silicon-I, substitutional germanium impurity neighboring a substitutional zinc impurity, charge +1, spin 3/2, about C3v symmetry, nucleus: Si with 3 Si at 2.35 to 2.36 Å and 1 Ge at 2.39 Å, 3.95 Å from the atom with the most spin, mean of 3 alike by PBEsol on HSE06 geometries (remark: the ground state is unsure; probably depends on the cell's size; sensitive to the k-mesh; the isotropic part lacks core polarization) -> Si-29 contact hyperfine constant -0.68 MHz, b(²⁹Si) (A∥ = a + 2b) -1.27 MHz
RhCl(CO)···N2H4 precursor complex on the gas-phase oxidative-addition pathway to Rh(NH2)2Cl(CO), 2S+1 = 3 by ωB97X-D3(BJ) -> internuclear distance R(N-N) of the bond that undergoes scission 1.43 Å, MBO of the breaking N–N bond 1.05, bond distance d_Rh–N of the shorter bond created by the reaction 2.29 Å, Rh–N bond order (Mayer) for the shorter of the bonds formed in the reaction 0.33, Rh-N distance, longer of the reaction's new bonds 3.03 Å, MBO of the longer Rh–N bond formed by the reaction 0.03
amorphous InGaZnO4 cooled from the melt at 3 K/ps, O atom (neighbours Ga at 1.88 Å (which has 4 O), Ga at 2.00 Å (5 O), In at 2.18 Å (5 O), In at 2.28 Å (5 O); 2.24 Å from the defect) at an O vacancy (charge 0; the missing O was bonded to 3 In; nearest metals In at 1.7 Å, In at 2.1 Å, In at 2.4 Å, Ga at 2.9 Å and Ga at 3.5 Å) by HSE06 on r²SCAN geometries (remark: such values missed their lab check; a learned potential made the glass) -> ¹⁷O NMR quadrupolar coupling parameter C_Q -2.72 MHz, quadrupolar asymmetry parameter ηQ 0.34
gaseous YCl3(OMe2), name: trichloro(dimethyl ether)yttrium by binary-encounter-Bethe (BEB) theory on Hartree-Fock orbitals with an ωB97M-V threshold (remark: not checked against measurements; Hartree-Fock's electronic state may differ from DFT's) -> kiz (Maxwellian, Te = 2 eV) 3.3e-16 m³/s, kiz (Maxwellian, Te = 3 eV) 3.3e-15 m³/s, kiz (Maxwellian, Te = 5 eV) 2.4e-14 m³/s, kiz (Maxwellian, Te = 10 eV) 1.3e-13 m³/s